Crystal; Method; Result
Σ = 11 (113) boundary in copper with silicon on the large-volume substitutional site and the small-volume site vacant in a supercell 2 times the base cell; PET-MAD (a learned potential); "mean segregation energy ΔE_seg per point defect -0.21 eV; grain boundary excess energy 0.927 J/m²; excess volume Vex 1.01 Å"
atom of aluminum inserted among 1 Mo and 5 Si neighbours in a void of the amorphous Mo₀.₃₃Si₀.₆₇ contact film on Si (sample no. 3, site no. 2); DFT (r2SCAN); "added volume ΔV from the dopant 0.645 Å3; residual energy E_res after removing the dopant 0.00080 eV; absolute residual volume change after dopant removal 0.11 Å3"
O adsorbed on monolayer Mg on Au(111) under +10% strain; PET-MAD (a learned potential); "ΔE_ads(O, θ = 1/4 ML) -5.36 eV; ΔE_ads(O, 1/4 → 1/2 ML) -5.47 eV; differential adsorption energy of oxygen on going from 1/2 to 1 monolayer -5.12 eV; perpendicular O–substrate stretch at θ = 1/4 ML 310 1/cm"
Ru (202̄1) grain boundary with O at interstitial site 1, C at interstitial site 3 and substitutional O at the loose site; PET-MAD (a learned potential); "mean segregation energy ΔE_seg per point defect -1.17 eV; excess volume Vex 1.12 Å"
a Σ7 twist (111) grain boundary in Cu with C in hole 1 and C for its roomy atom and its tight atom taken out; PET-MAD (a learned potential); "mean segregation energy ΔE_seg per point defect -0.708 eV; grain boundary excess energy -0.0175 J/m²; excess volume Vex 0.589 Å"
N hopping along Si³⁺-S(for O)-Si³⁺ at a rough Si(001)/SiO2 interface (across 21: Si-O-Si 146°); PET-MAD (a learned potential); "formation energy with respect to the atom in crystalline silicon 0.758 eV; diffusion barrier 0.36 eV"
Ga_Si at the a-Co₀.₅₀Si₀.₅₀/Si contact (plane 4, site 2, 4 Si neighbours, sample 2); HSE06+SOC; "impurity segregation energy from the bulk -0.285 eV; change in n-type Schottky barrier height 0.568 eV"
a Σ5(210) grain boundary in Co; LDA (SIESTA, unrelaxed, minimal basis); specific resistance 0.3451 fΩ m²
N hopping along O-Si⁴⁺-NH(for O) in amorphous SiO2, model C (around 33: Si-O-Si 126° and 155°); PET-MAD (a learned potential); "site energy difference (final site minus initial site) -1.80 eV; diffusion barrier 1.49 eV"
B_Si at the a-Ti₀.₅₀Si₀.₅₀/Si contact (plane 3, site 1, 4 Si neighbours, sample 23); PET-MAD (a learned potential, unrelaxed); impurity segregation energy from the bulk -0.275 eV
In_Si at the a-Ti₀.₃₃Si₀.₆₇/Si contact (plane 2, site 3, 4 Si neighbours, sample 4); HSE06 (our DFT code, unrelaxed); "impurity segregation energy from the bulk -0.721 eV; change in n-type Schottky barrier height 0.636 eV"
(101̄3) grain boundary in Ru (structure 2) with a vacancy at the tight site in a 3-fold supercell; PET-MAD (a learned potential); "mean segregation energy ΔE_seg per point defect -0.819 eV; grain boundary excess energy 1.26 J/m²; excess volume Vex 0.205 Å"
O adsorbed on monolayer Al on Ir(111) under +4% strain; the mean of r2SCAN and BEEF-vdW; "ΔE_ads(O, θ = 1/4 ML) -4.92 eV; ΔE_ads(O, 1/4 → 1/2 ML) -4.98 eV; differential adsorption energy of oxygen on going from 1/2 to 1 monolayer -5.36 eV; ΔWF at 1/4 ML coverage 0.09 eV; perpendicular O–substrate stretch at θ = 1/4 ML 465 1/cm; ΔE for exchanging the top two layers in the presence of oxygen 0.99 eV/atom"
a Σ5(210) grain boundary in Co with C in hole 1 and P for its tight atom, in a 2-fold cell; DFT (r2SCAN); "mean segregation energy ΔE_seg per point defect -0.737 eV; grain boundary excess energy 0.574 J/m²; excess volume Vex 0.655 Å"
oxygen adsorbed on Tc(0001) strained by -1.8%; r2SCAN (our DFT code, four layers); "ΔE_ads(O, θ = 1/4 ML) -3.64 eV; ΔE_ads(O, 1/4 → 1/2 ML) -3.41 eV; differential adsorption energy of oxygen on going from 1/2 to 1 monolayer -2.85 eV; ΔWF at 1/4 ML coverage 0.34 eV; perpendicular O–substrate stretch at θ = 1/4 ML 541 1/cm"
S-doped Mo Σ3(112) GB (substitution at the open site, 2-fold cell); PET-MAD (a learned potential); "mean segregation energy ΔE_seg per point defect -0.856 eV; excess volume Vex 0.541 Å"